LiAgIn2Se4 in I-4
functional: r²SCAN+rVV10
energy offset between the first and second valence bands: 0.00 eV